Q: What does r2SCAN give for an O atom (bonded to 1 In and 3 Ga; 3.74 Å from the defect) at interstitial H (charge +1; as a hydroxyl; nearest metals Ga at 2.3 Å, Ga at 2.5 Å, Ga at 2.5 Å, In at 2.6 Å and Zn at 3.0 Å) in amorphous oxide with a metal composition of In:Ga:Zn = 2:2:1 (remark: not checked against measurements; a learned potential made the glass; without the cell's charged background, about 0.2 eV higher per unit of positive charge; with the core hole its sign may differ)?
A: The initial-state oxygen 1s core-electron binding energy minus its mean value in the film without defects is 0.21 eV and the initial-state ΔBE(O 1s) vs. the same atom without the defect is 0.08 eV.

Q: What does r2SCAN give for an O atom (bonded to 1 In, 1 Ga and 2 Zn; 2.96 Å from the defect) at an O vacancy holding one H (charge -1; as H on metal; the missing O was bonded to 1 Ga and 3 Zn; nearest metals Zn at 2.0 Å, Ga at 2.2 Å, Zn at 2.5 Å, Zn at 2.5 Å and Zn at 2.7 Å) in low-density amorphous structure of InGaZnO4 at 5.53 grams per cubic centimetre (remark: not checked against measurements; a learned potential made the glass; it may ionize in a larger cell; metals trap two of the electrons, and in HSE06 such forms are almost never as stable as charge +1; without the cell's charged background, about 0.2 eV higher per unit of positive charge; with the core hole its sign may differ)?
A: The initial-state oxygen 1s core-electron binding energy minus its mean value in the film without defects is 0.64 eV and the initial-state ΔBE(O 1s) vs. the same atom without the defect is 0.32 eV.

Q: What does r2SCAN give for an O atom (bonded to 1 In and 3 Zn; 3.54 Å from the defect) at interstitial H (charge +1; as a hydroxyl; nearest metals Zn at 2.3 Å, In at 2.6 Å, In at 2.7 Å, In at 2.9 Å and In at 2.9 Å) in amorphous oxide with a metal composition of In:Ga:Zn = 2:1:1 (remark: not checked against measurements; a learned potential made the glass; without the cell's charged background, about 0.2 eV higher per unit of positive charge; with the core hole its sign may differ)?
A: The initial-state oxygen 1s core-electron binding energy minus its mean value in the film without defects is 0.05 eV and the initial-state ΔBE(O 1s) vs. the same atom without the defect is 0.05 eV.

Q: What does r2SCAN give for an O atom (bonded to 4 In; 3.83 Å from the defect) at an O vacancy holding one H (charge -1; as H on metal; the missing O was bonded to 2 In and 1 Ga; nearest metals In at 1.8 Å, In at 2.1 Å, Ga at 2.1 Å, In at 3.7 Å and Ga at 3.7 Å) in indium gallium oxide (amorphous, 1 In per 1 Ga) (remark: not checked against measurements; a learned potential made the glass; metals trap two of the electrons, and in HSE06 such forms are almost never as stable as charge +1; without the cell's charged background, about 0.2 eV higher per unit of positive charge; with the core hole its sign may differ)?
A: The initial-state oxygen 1s core-electron binding energy minus its mean value in the film without defects is -0.55 eV and the initial-state ΔBE(O 1s) vs. the same atom without the defect is -0.16 eV.

Task: estimate the r2SCAN result for an O atom (bonded to 1 In, 1 Ga and 2 Zn; 2.89 Å from the defect) at an O vacancy holding one H (charge +1; as H on metal; the missing O was bonded to 2 In, 1 Ga and 1 Zn; nearest metals Zn at 2.0 Å, In at 2.1 Å, Ga at 2.3 Å, In at 2.5 Å and Zn at 3.2 Å) in amorphous oxide with a metal composition of In:Ga:Zn = 3:1:2 (remark: not checked against measurements; a learned potential made the glass; without the cell's charged background, about 0.2 eV higher per unit of positive charge; with the core hole its sign may differ).
Answer: initial-state oxygen 1s core-electron binding energy minus its mean value in the film without defects 0.87 eV and initial-state ΔBE(O 1s) vs. the same atom without the defect 0.12 eV

Q: What does r2SCAN give for an O atom (bonded to 3 Ga; 3.17 Å from the defect) at interstitial H (charge +1; as a hydroxyl; nearest metals Ga at 2.3 Å, Ga at 2.3 Å, Ga at 2.8 Å, Ga at 2.8 Å and Ga at 3.2 Å) in amorphous form of Ga2O3 (remark: not checked against measurements; a learned potential made the glass; without the cell's charged background, about 0.2 eV higher per unit of positive charge; with the core hole its sign may differ)?
A: The initial-state oxygen 1s core-electron binding energy minus its mean value in the film without defects is 0.59 eV and the initial-state ΔBE(O 1s) vs. the same atom without the defect is 0.07 eV.

Q: What does r2SCAN give for an O atom (bonded to 1 In, 1 Ga and 1 Zn; 3.79 Å from the defect) at interstitial H (charge -1; as H on metal; nearest metals Ga at 1.6 Å, Zn at 2.1 Å, Ga at 2.7 Å, Ga at 3.1 Å and Ga at 3.2 Å) in amorphous oxide with a metal composition of In:Ga:Zn = 1:2:1 (remark: not checked against measurements; a learned potential made the glass; usually not the lowest form at this charge; includes a lasting rearrangement of the glass; without the cell's charged background, about 0.2 eV higher per unit of positive charge; with the core hole its sign may differ)?
A: The initial-state oxygen 1s core-electron binding energy minus its mean value in the film without defects is -0.85 eV and the initial-state ΔBE(O 1s) vs. the same atom without the defect is -0.14 eV.

Task: estimate the r2SCAN result for an O atom (of a hydroxyl; neighbours In at 2.20 Å (which has 5 O), In at 2.21 Å (6 O), In at 2.38 Å (6 O); H at 1.009 Å; 1.01 Å from the defect) at interstitial H (charge +1; as a hydroxyl; nearest metals In at 2.6 Å, In at 2.6 Å, In at 2.8 Å, In at 2.9 Å and In at 3.1 Å) in amorphous oxide with a metal composition of In:Ga:Zn = 3:1:1 (remark: not checked against measurements; a learned potential made the glass; without the cell's charged background, about 0.2 eV higher per unit of positive charge; with the core hole its sign may differ).
Answer: initial-state oxygen 1s core-electron binding energy minus its mean value in the film without defects 1.12 eV and initial-state ΔBE(O 1s) vs. the same atom without the defect 1.51 eV

Q: What does r2SCAN give for an O atom (neighbours Ga at 1.85 Å (which has 4 O), Ga at 1.93 Å (4 O), Zn at 1.97 Å (4 O); 3.58 Å from the defect) at an O vacancy holding one H (charge -1; as H on metal; the missing O was bonded to 2 In and 1 Ga; nearest metals Ga at 1.8 Å, In at 1.8 Å, In at 2.0 Å, Ga at 3.2 Å and Ga at 3.2 Å) in amorphous In-Ga-Zn oxide (In:Ga:Zn = 1:3:2) (remark: not checked against measurements; a learned potential made the glass; it may ionize in a larger cell; metals trap two of the electrons, and in HSE06 such forms are almost never as stable as charge +1; without the cell's charged background, about 0.2 eV higher per unit of positive charge; with the core hole its sign may differ)?
A: The initial-state oxygen 1s core-electron binding energy minus its mean value in the film without defects is 0.36 eV and the initial-state ΔBE(O 1s) vs. the same atom without the defect is -0.62 eV.

Q: What does r2SCAN give for an O atom (neighbours Zn at 1.92 Å (which has 4 O), In at 2.07 Å (6 O), In at 2.11 Å (6 O)) in amorphous oxide with a metal composition of In:Ga:Zn = 10:1:1 (pristine structure from quench run 3) (remark: not checked against measurements; a learned potential made the glass)?
A: The initial-state oxygen 1s core-electron binding energy minus its mean value in the film without defects is -0.51 eV.

Q: What does r2SCAN give for an O atom (bonded to 3 In and 1 Zn; 2.58 Å from the defect) at interstitial H (charge -1; as H on metal; nearest metals Ga at 1.8 Å, In at 1.8 Å, Zn at 2.5 Å, In at 2.8 Å and Ga at 2.8 Å) in amorphous oxide with a metal composition of In:Ga:Zn = 4:2:3 (remark: not checked against measurements; a learned potential made the glass; usually not the lowest form at this charge; without the cell's charged background, about 0.2 eV higher per unit of positive charge; with the core hole its sign may differ)?
A: The initial-state oxygen 1s core-electron binding energy minus its mean value in the film without defects is 0.16 eV and the initial-state ΔBE(O 1s) vs. the same atom without the defect is -0.09 eV.

Task: estimate the r2SCAN result for an O atom (bonded to 1 Ga and 2 Zn; 3.27 Å from the defect) at an O vacancy (charge +2; the missing O was bonded to 2 Ga and 2 Zn; nearest metals Ga at 2.1 Å, Zn at 2.4 Å, Zn at 2.8 Å, Ga at 3.0 Å and Zn at 3.4 Å) in gallium zinc oxide (amorphous, 1 Ga per 2 Zn) (remark: not checked against measurements; a learned potential made the glass; includes a lasting rearrangement of the glass; without the cell's charged background, about 0.2 eV higher per unit of positive charge; with the core hole its sign may differ).
Answer: initial-state oxygen 1s core-electron binding energy minus its mean value in the film without defects -0.33 eV and initial-state ΔBE(O 1s) vs. the same atom without the defect 0.16 eV

Q: What does r2SCAN give for an O atom (bonded to 3 Ga; 2.70 Å from the defect) at an O vacancy holding one H (charge +1; as H on metal; the missing O was bonded to 3 Ga; nearest metals Ga at 1.8 Å, Ga at 2.0 Å, Ga at 2.0 Å, Zn at 3.2 Å and Ga at 3.4 Å) in gallium zinc oxide (amorphous, 5 Ga per 1 Zn) (remark: not checked against measurements; a learned potential made the glass; includes a lasting rearrangement of the glass; without the cell's charged background, about 0.2 eV higher per unit of positive charge; with the core hole its sign may differ)?
A: The initial-state oxygen 1s core-electron binding energy minus its mean value in the film without defects is 0.13 eV and the initial-state ΔBE(O 1s) vs. the same atom without the defect is 0.09 eV.

Q: What does r2SCAN give for an O atom (bonded to 4 In; to 3 In without the defect; 2.77 Å from the defect) at interstitial H (charge -1; as H on metal; nearest metals In at 1.9 Å, Ga at 2.4 Å, In at 2.6 Å, Ga at 2.9 Å and In at 3.0 Å) in indium gallium oxide (amorphous, 2 In per 1 Ga) (remark: not checked against measurements; a learned potential made the glass; usually not the lowest form at this charge; without the cell's charged background, about 0.2 eV higher per unit of positive charge; with the core hole its sign may differ)?
A: The initial-state oxygen 1s core-electron binding energy minus its mean value in the film without defects is 0.47 eV and the initial-state ΔBE(O 1s) vs. the same atom without the defect is 0.16 eV.

Q: What does r2SCAN give for an O atom (bonded to 2 In and 1 Zn; 3.35 Å from the defect) at an O vacancy holding two H (charge +2; as one H on metal and a hydroxyl; the missing O was bonded to 3 In and 1 Zn; nearest metals In at 2.1 Å, In at 2.1 Å, In at 2.6 Å, Zn at 2.7 Å and In at 3.6 Å) in amorphous oxide with a metal composition of In:Ga:Zn = 5:1:3 (remark: not checked against measurements; a learned potential made the glass; includes a lasting rearrangement of the glass; without the cell's charged background, about 0.2 eV higher per unit of positive charge; with the core hole its sign may differ)?
A: The initial-state oxygen 1s core-electron binding energy minus its mean value in the film without defects is -0.69 eV and the initial-state ΔBE(O 1s) vs. the same atom without the defect is -0.13 eV.

Q: What does r2SCAN give for an O atom (bonded to 2 In and 1 Ga; 2.86 Å from the defect) at interstitial H (charge +1; as a hydroxyl; nearest metals Ga at 2.6 Å, In at 2.6 Å, Ga at 2.7 Å, In at 2.8 Å and In at 3.0 Å) in amorphous oxide with a metal composition of In:Ga:Zn = 2:3:1 (remark: not checked against measurements; a learned potential made the glass; without the cell's charged background, about 0.2 eV higher per unit of positive charge; with the core hole its sign may differ)?
A: The initial-state oxygen 1s core-electron binding energy minus its mean value in the film without defects is 0.00 eV and the initial-state ΔBE(O 1s) vs. the same atom without the defect is 0.23 eV.

Q: What does r2SCAN give for an O atom (bonded to 4 In; 2.76 Å from the defect) at an O vacancy (charge 0; the missing O was bonded to 3 In and 1 Zn; nearest metals In at 1.9 Å, In at 2.0 Å, In at 2.4 Å, Zn at 2.7 Å and Ga at 3.6 Å) in amorphous oxide with a metal composition of In:Ga:Zn = 4:1:1 (remark: not checked against measurements; a learned potential made the glass; it may ionize in a larger cell; with the core hole its sign may differ)?
A: The initial-state oxygen 1s core-electron binding energy minus its mean value in the film without defects is 0.23 eV and the initial-state ΔBE(O 1s) vs. the same atom without the defect is 0.31 eV.

Q: What does r2SCAN give for an O atom (bonded to 4 Zn; 2.63 Å from the defect) at an O vacancy holding one H (charge -1; as H on metal; the missing O was bonded to 1 In, 1 Ga and 2 Zn; nearest metals Zn at 2.0 Å, Ga at 2.0 Å, In at 2.1 Å, Zn at 2.3 Å and Zn at 3.4 Å) in amorphous In-Ga-Zn oxide (In:Ga:Zn = 1:1:2) (remark: not checked against measurements; a learned potential made the glass; it may ionize in a larger cell; metals trap two of the electrons, and in HSE06 such forms are almost never as stable as charge +1; without the cell's charged background, about 0.2 eV higher per unit of positive charge; with the core hole its sign may differ)?
A: The initial-state oxygen 1s core-electron binding energy minus its mean value in the film without defects is -0.26 eV and the initial-state ΔBE(O 1s) vs. the same atom without the defect is -0.23 eV.

Task: estimate the r2SCAN result for an O atom (bonded to 2 In and 1 Ga; 1.97 Å from the defect) at interstitial H (charge +1; as a hydroxyl; nearest metals Zn at 2.4 Å, Zn at 2.5 Å, In at 2.8 Å, Ga at 3.0 Å and In at 3.1 Å) in amorphous oxide with a metal composition of In:Ga:Zn = 2:1:2 (remark: not checked against measurements; a learned potential made the glass; without the cell's charged background, about 0.2 eV higher per unit of positive charge; with the core hole its sign may differ).
Answer: initial-state oxygen 1s core-electron binding energy minus its mean value in the film without defects 0.36 eV and initial-state ΔBE(O 1s) vs. the same atom without the defect 0.32 eV

Task: estimate the r2SCAN result for an O atom (neighbours Zn at 1.99 Å (which has 4 O), In at 2.16 Å (5 O), In at 2.17 Å (6 O), In at 2.46 Å (3 O); 2.4 Å from the defect) at an O vacancy (charge 0; the missing O was bonded to 3 In and 1 Ga; nearest metals In at 1.4 Å, Ga at 2.1 Å, In at 2.3 Å, In at 2.6 Å and Zn at 3.3 Å) in amorphous oxide with a metal composition of In:Ga:Zn = 3:2:1 (remark: not checked against measurements; a learned potential made the glass; it may ionize in a larger cell; with the core hole its sign may differ).
Answer: initial-state oxygen 1s core-electron binding energy minus its mean value in the film without defects 0.51 eV and initial-state ΔBE(O 1s) vs. the same atom without the defect 0.80 eV

Q: What does r2SCAN give for an O atom (bonded to 1 In, 1 Ga and 1 Zn; 3.34 Å from the defect) at an O vacancy (charge +2; the missing O was bonded to 1 Ga and 3 Zn; nearest metals Zn at 1.9 Å, Zn at 2.4 Å, Ga at 2.8 Å, Zn at 3.0 Å and Zn at 3.1 Å) in amorphous oxide with a metal composition of In:Ga:Zn = 1:3:6 (remark: not checked against measurements; a learned potential made the glass; without the cell's charged background, about 0.2 eV higher per unit of positive charge; with the core hole its sign may differ)?
A: The initial-state oxygen 1s core-electron binding energy minus its mean value in the film without defects is -0.37 eV and the initial-state ΔBE(O 1s) vs. the same atom without the defect is 0.08 eV.

Q: What does r2SCAN give for an O atom (bonded to 2 In and 2 Zn; 3.09 Å from the defect) at interstitial H (charge -1; as H on metal; nearest metals Zn at 1.7 Å, Zn at 1.8 Å, In at 2.2 Å, Zn at 3.3 Å and Zn at 3.3 Å) in indium zinc oxide (amorphous, 1 In per 1 Zn) (remark: not checked against measurements; a learned potential made the glass; usually not the lowest form at this charge; includes a lasting rearrangement of the glass; without the cell's charged background, about 0.2 eV higher per unit of positive charge; with the core hole its sign may differ)?
A: The initial-state oxygen 1s core-electron binding energy minus its mean value in the film without defects is 0.07 eV and the initial-state ΔBE(O 1s) vs. the same atom without the defect is -0.42 eV.

Task: estimate the r2SCAN result for an O atom (bonded to 1 Ga and 2 Zn; 3.98 Å from the defect) at an O vacancy holding one H (charge -1; as H on metal; the missing O was bonded to 1 In and 3 Zn; nearest metals Zn at 1.6 Å, Zn at 1.8 Å, In at 2.0 Å, Zn at 2.1 Å and Zn at 3.5 Å) in amorphous oxide with a metal composition of In:Ga:Zn = 1:1:4 (remark: not checked against measurements; a learned potential made the glass; it may ionize in a larger cell; metals trap two of the electrons, and in HSE06 such forms are almost never as stable as charge +1; without the cell's charged background, about 0.2 eV higher per unit of positive charge; with the core hole its sign may differ).
Answer: initial-state oxygen 1s core-electron binding energy minus its mean value in the film without defects -0.41 eV and initial-state ΔBE(O 1s) vs. the same atom without the defect 0.07 eV

Q: What does r2SCAN give for an O atom (bonded to 4 Zn; 3.50 Å from the defect) at interstitial H (charge -1; as a hydroxyl; nearest metals Zn at 2.2 Å, Zn at 2.3 Å, Zn at 2.4 Å, Zn at 2.6 Å and In at 2.8 Å) in indium zinc oxide (amorphous, 1 In per 3 Zn) (remark: not checked against measurements; a learned potential made the glass; it may ionize in a larger cell; metals trap two of the electrons, and in HSE06 such forms are almost never as stable as charge +1; without the cell's charged background, about 0.2 eV higher per unit of positive charge; with the core hole its sign may differ)?
A: The initial-state oxygen 1s core-electron binding energy minus its mean value in the film without defects is -0.77 eV and the initial-state ΔBE(O 1s) vs. the same atom without the defect is -0.70 eV.